1. SnMg₂GeO₆ (space group #146), -1.6% axial strain in the [11̄00] direction: DFT-PBEsol (remark: doubtful) directional harmonic mean hole mass ⟨1/m_h*⟩⁻¹ 1.732 m0
2. RuMn₂Pd intermetallic (space group #123): DFT-PBE calculated E_g 0.0 eV
3. ZrSSe, 2D slab: DFT-PBEsol average nearest-neighbor distance 2.587 Å, thickness excluding van der Waals radii 3.025 Å, cell parameter a 3.681 Å, average distance from the Zr site to its 6 nearest neighbors 2.610 Å
4. Hf₂N₂S (space group #194): DFT-PBE enthalpy of formation -1.7 eV/atom